DFT results

With r2SCAN, we obtain for Ga3Al2P3Sb2 (Imm2) (-1% biaxial strain in the (001) plane) a cell length a of 4.014 Å, a unit-cell edge length b of 20.14 Å, a unit-cell parameter c of 5.747 Å, a mass per unit volume of 4.286 g/cc, an average nearest-neighbor distance of 2.410 Å and a shortest center-to-vertex distance in the Sb coordination polyhedron of 2.578 Å.

Calculations on NaSr₂CsCl₆ (R3, No. 146) with r2SCAN yield a cell length a of 7.597 Å, a unit-cell parameter c of 19.87 Å, a mass per unit volume of 2.728 g/cc and an average nearest-neighbor distance of 2.922 Å.

Calculations on CaF2 (Fm-3m) (started as fluorite) with r2SCAN yield a cell length a of 5.451 Å, a mass per unit volume of 3.201 g/cc, an average nearest-neighbor distance of 2.360 Å and a minimum distance from Ca to any other atom of 2.360 Å. Measurements on it find a = 5.46 Å (cubic) and a density of 3.18 g/cm³ (cubic, 293 K).

With r2SCAN, we obtain for MgCd₂S₂Se (Imm2, No. 44) a cell length a of 4.170 Å, a unit-cell edge length b of 4.183 Å, a unit-cell parameter c of 17.61 Å, a mass per unit volume of 4.242 g/cc and an average nearest-neighbor distance of 2.523 Å.

With r2SCAN, we obtain for TaMo₅ (Cmmm, No. 65) a cell length a of 4.484 Å, a unit-cell edge length b of 9.521 Å, a unit-cell parameter c of 4.489 Å, a mass per unit volume of 11.45 g/cc, an average nearest-neighbor distance of 2.735 Å and a shortest center-to-vertex distance in the Mo coordination polyhedron of 2.721 Å.

Calculations on LiPdH (P4/mmm) with r2SCAN yield a cell length a of 2.776 Å, a unit-cell parameter c of 3.927 Å, a mass per unit volume of 6.274 g/cc and an average nearest-neighbor distance of 1.963 Å.

With r2SCAN, we obtain for SnSTe (F4̄3m, No. 216) a cell length a of 11.21 Å, a mass per unit volume of 5.252 g/cc and an average nearest-neighbor distance of 2.718 Å.

Calculations on SrAgCuGe₂ (I4̄m2, No. 119) with r2SCAN yield a cell length a of 4.368 Å, a unit-cell parameter c of 10.49 Å, a mass per unit volume of 6.707 g/cc and an average nearest-neighbor distance of 2.703 Å.